Computed values

1. tetragonal NaBVO4 (I-4): hybrid DFT (HSE06) computed bandgap energy 2.8 eV
2. KNaAg2C4N4 (P2/m), at 2 GPa: PBE0 computed bandgap energy 4.9 eV